Simulation summary

bare Mo(110) surface, Mo(CO)6 adsorbed on a full inhibitor layer of ethanol (bound by EtOH → C2H5O* + ½ H2; 5.9 per nm²), 1.54 nm² cell by r2SCAN+rVV10 -> shortest distance from the molecule's C to an inhibitor's H 2.65 Å, vertical position of the precursor's Mo atom relative to the topmost non-hydrogen atom of the unperturbed layer, positive above 3.6 Å, adsorbate net charge from Bader analysis -0.14 e
bare Ru(0001) surface, bis(cyclopentadienyl)ruthenium adsorbed on a full inhibitor layer of acetic acid (bound by AcOH → C2H3O2* + ½ H2; 7.6 per nm²), less one molecule per cell,, 1.57 nm² cell by r2SCAN+rVV10 -> shortest distance from the molecule's C to an inhibitor's H 2.56 Å, vertical position of the precursor's Ru atom relative to the topmost non-hydrogen atom of the unperturbed layer, positive above 3.2 Å, adsorbate net charge from Bader analysis 0.02 e